Simulation summary

formula	case	functional	remark	result
InGaZnO4 with an amorphous structure	O atom (bonded to 2 In and 1 Ga; to 2 In, 1 Ga and 1 Zn without the defect; 3.93 Å from the defect) at interstitial H (charge -1; as a hydroxyl; nearest metals Ga at 2.3 Å, In at 2.4 Å, Ga at 2.4 Å, Ga at 2.6 Å and In at 3.0 Å)	HSE06 on r2SCAN geometries	such values missed their lab check; a learned potential made the glass; metals trap two of the electrons, and in HSE06 such forms are almost never as stable as charge +1; includes a lasting rearrangement of the glass	nuclear quadrupole coupling constant C_Q of ¹⁷O 5.03 MHz
Ga2O3 with an amorphous structure	O atom (bonded to 3 Ga; to 4 Ga without the defect; 3.20 Å from the defect) at interstitial H (charge -1; as a hydroxyl; nearest metals Ga at 2.0 Å, Ga at 2.5 Å, Ga at 2.5 Å, Ga at 3.1 Å and Ga at 3.7 Å)	r2SCAN	such values missed their lab check; a learned potential made the glass; metals trap two of the electrons, and in HSE06 such forms are almost never as stable as charge +1	nuclear quadrupole coupling constant C_Q of ¹⁷O 3.65 MHz; EFG asymmetry parameter η 0.34